Computed values

compound & case & method & remark & result \\
\hline
amorphous gallium zinc oxide with an atomic Ga:Zn ratio of 1:1 & Ga atom (bonded to 4 O; 2.50 Å from the defect) at an O vacancy (charge +2; the missing O was bonded to 2 Ga and 1 Zn; nearest metals Zn at 2.1 Å, Ga at 2.1 Å, Ga at 2.5 Å, Ga at 3.1 Å and Ga at 3.7 Å) & LAK on r2SCAN geometries & such values missed their lab check; a learned potential made the glass; includes a lasting rearrangement of the glass & C_Q (e²qQ/h) of ⁷¹Ga 49.2 MHz \\
amorphous Ga-Zn oxide (Ga:Zn = 5:1) & Ga atom (bonded to 4 O at 1.81 to 1.92 Å), defect-free, quenched sample 3 & DFT-r2SCAN & such values missed their lab check; a learned potential made the glass & C_Q (e²qQ/h) of ⁷¹Ga 20.1 MHz; EFG asymmetry parameter η 0.52 \\
amorphous gallium zinc oxide with an atomic Ga:Zn ratio of 1:5 & Ga atom (bonded to 4 O; 3.88 Å from the defect) at an O vacancy holding one H (charge -1; as H on metal; the missing O was bonded to 4 Zn; nearest metals Zn at 1.6 Å, Zn at 1.7 Å, Zn at 1.7 Å, Zn at 2.2 Å and Zn at 3.5 Å) & LAK on r2SCAN geometries & such values missed their lab check; a learned potential made the glass; metals trap two of the electrons, and in HSE06 such forms are almost never as stable as charge +1 & C_Q (e²qQ/h) of ⁷¹Ga 28.6 MHz \\
non-crystalline In–Ga–Zn oxide with [In]:[Ga]:[Zn] = 1:1:2 & Ga atom (bonded to 4 O; 3.97 Å from the defect) at interstitial H (charge -1; as a hydroxyl; nearest metals Zn at 2.5 Å, Ga at 2.5 Å, Zn at 2.6 Å, Ga at 2.7 Å and Zn at 2.8 Å) & DFT-r2SCAN & such values missed their lab check; a learned potential made the glass; metals trap two of the electrons, and in HSE06 such forms are almost never as stable as charge +1; includes a lasting rearrangement of the glass & C_Q (e²qQ/h) of ⁷¹Ga 13.0 MHz; EFG asymmetry parameter η 0.57 \\
amorphous indium gallium oxide with an atomic In:Ga ratio of 1:1 & Ga atom (bonded to 5 O; 2.42 Å from the defect) at interstitial H (charge -1; as a hydroxyl; nearest metals In at 2.4 Å, Ga at 2.4 Å, Ga at 2.5 Å, Ga at 2.8 Å and Ga at 3.1 Å) & HSE06 on r2SCAN geometries & such values missed their lab check; a learned potential made the glass; it may ionize in a larger cell; metals trap two of the electrons, and in HSE06 such forms are almost never as stable as charge +1 & C_Q (e²qQ/h) of ⁷¹Ga 14.2 MHz \\
amorphous indium gallium oxide with an atomic In:Ga ratio of 1:2 & Ga atom (bonded to 4 O at 1.82 to 1.93 Å), quenched sample no. 3, free of defects & HSE06 on r2SCAN geometries & such values missed their lab check; a learned potential made the glass & C_Q (e²qQ/h) of ⁷¹Ga -19.0 MHz \\
amorphous Ga2O3 & Ga atom (bonded to 5 O; 2.53 Å from the defect) at interstitial H (charge -1; as a hydroxyl; nearest metals Ga at 2.4 Å, Ga at 2.5 Å, Ga at 2.7 Å, Ga at 3.3 Å and Ga at 3.3 Å) & LAK on r2SCAN geometries & such values missed their lab check; a learned potential made the glass; metals trap two of the electrons; includes a lasting rearrangement of the glass & C_Q (e²qQ/h) of ⁷¹Ga -16.7 MHz \\
amorphous gallium zinc oxide with an atomic Ga:Zn ratio of 2:1 & Ga atom (with a share of the trapped electrons; neighbours O at 1.81, 1.96 and 1.99 Å; nearest metal Ga at 2.59 Å; 1.46 Å from the defect) at an O vacancy with one H 2.8 Å away (charge -1; as H on metal; the missing O was bonded to 2 Ga and 1 Zn; the metals nearest to the vacant site are Ga at 1.5 Å, Ga at 1.5 Å, Zn at 2.6 Å, Ga at 3.5 Å and Zn at 3.5 Å) & HSE06 on r2SCAN geometries & such values missed their lab check; a learned potential made the glass; metals trap two of the electrons & C_Q (e²qQ/h) of ⁷¹Ga -32.3 MHz; EFG asymmetry parameter η 0.34 \\
non-crystalline In–Ga–Zn oxide with [In]:[Ga]:[Zn] = 2:1:3 & Ga atom (bonded to 5 O; 3.39 Å from the defect) at an O vacancy (charge +2; the missing O was bonded to 3 In and 1 Zn; nearest metals In at 2.3 Å, In at 2.3 Å, In at 2.4 Å, Zn at 2.8 Å and Zn at 3.3 Å) & DFT-r2SCAN & such values missed their lab check; a learned potential made the glass & C_Q (e²qQ/h) of ⁷¹Ga 9.1 MHz; EFG asymmetry parameter η 0.82 \\
amorphous In-Ga oxide (In:Ga = 1:5) & Ga atom (bonded to 5 O at 1.85 to 2.03 Å), defect-free, quenched sample 6 & DFT-r2SCAN & such values missed their lab check; a learned potential made the glass & C_Q (e²qQ/h) of ⁷¹Ga 11.3 MHz; EFG asymmetry parameter η 0.49 \\
amorphous indium gallium oxide with an atomic In:Ga ratio of 2:1 & Ga atom (bonded to 4 O at 1.82 to 1.95 Å), quenched sample no. 5, free of defects & DFT-r2SCAN & such values missed their lab check; a learned potential made the glass & C_Q (e²qQ/h) of ⁷¹Ga 22.7 MHz; EFG asymmetry parameter η 0.36 \\
amorphous InGaZnO4 of low density (4.75 g/cm³) & Ga atom (bonded to 4 O; 3.82 Å from the defect) at an O vacancy (charge +2; the missing O was bonded to 1 In, 1 Ga and 2 Zn; nearest metals Zn at 1.9 Å, Ga at 2.2 Å, In at 2.6 Å, Zn at 2.7 Å and Zn at 3.0 Å) & LAK on r2SCAN geometries & such values missed their lab check; a learned potential made the glass; includes a lasting rearrangement of the glass & C_Q (e²qQ/h) of ⁷¹Ga -13.4 MHz \\
non-crystalline In–Ga–Zn oxide with [In]:[Ga]:[Zn] = 1:4:1 & Ga atom (bonded to 4 O at 1.82 to 1.93 Å), quenched sample no. 7, free of defects & DFT-r2SCAN & such values missed their lab check; a learned potential made the glass & C_Q (e²qQ/h) of ⁷¹Ga 22.5 MHz; EFG asymmetry parameter η 0.64 \\
non-crystalline In–Ga–Zn oxide with [In]:[Ga]:[Zn] = 3:2:1 & Ga atom (bonded to 5 O; 3.46 Å from the defect) at an O vacancy with one H 2.4 Å away (charge -1; as H on metal; the missing O was bonded to 1 In, 1 Ga and 2 Zn; the metals nearest to the vacant site are In at 1.7 Å, In at 1.9 Å, Ga at 2.5 Å, In at 2.5 Å and In at 3.4 Å) & HSE06 on r2SCAN geometries & such values missed their lab check; a learned potential made the glass; it may ionize in a larger cell; metals trap two of the electrons, and in HSE06 such forms are almost never as stable as charge +1 & C_Q (e²qQ/h) of ⁷¹Ga 14.3 MHz \\
non-crystalline In–Ga–Zn oxide with [In]:[Ga]:[Zn] = 5:1:3 & Ga atom (bonded to 4 O; 2.84 Å from the defect) at interstitial H (charge +1; as a hydroxyl; nearest metals Ga at 2.3 Å, In at 2.5 Å, Ga at 2.8 Å, In at 2.9 Å and Zn at 3.0 Å) & DFT-r2SCAN & such values missed their lab check; a learned potential made the glass; includes a lasting rearrangement of the glass & C_Q (e²qQ/h) of ⁷¹Ga 17.1 MHz; EFG asymmetry parameter η 0.81 \\
non-crystalline In–Ga–Zn oxide with [In]:[Ga]:[Zn] = 2:3:1 & Ga atom (bonded to 4 O; 2.40 Å from the defect) at an O vacancy (charge +2; the missing O was bonded to 1 In and 2 Ga; nearest metals Ga at 2.3 Å, Ga at 2.4 Å, In at 2.6 Å, Zn at 2.8 Å and Ga at 3.1 Å) & HSE06 on r2SCAN geometries & such values missed their lab check; a learned potential made the glass; includes a lasting rearrangement of the glass & C_Q (e²qQ/h) of ⁷¹Ga 17.2 MHz \\
amorphous In-Ga-Zn oxide (In:Ga:Zn = 2:1:1) & Ga atom (neighbours O at 1.82, 1.84 and 1.90 Å; H at 1.60 Å; nearest metal Ga at 3.06 Å; 1.6 Å from the defect) at an O vacancy holding one H (charge -1; as H on metal; the missing O was bonded to 2 In and 1 Ga; nearest metals In at 2.0 Å, In at 2.1 Å, Ga at 2.1 Å, Zn at 2.7 Å and Zn at 3.2 Å) & DFT-r2SCAN & such values missed their lab check; a learned potential made the glass; it may ionize in a larger cell; metals trap two of the electrons, and in HSE06 such forms are almost never as stable as charge +1 & C_Q (e²qQ/h) of ⁷¹Ga -16.0 MHz; EFG asymmetry parameter η 0.82 \\